Calculated properties

At the DFT (PBEsol) level, {Y9Sr3}[Al6Mg2](Si5Al4Ga3)O48:Ce phosphor shows a lattice parameter a of the host crystal of 12.099 angstrom.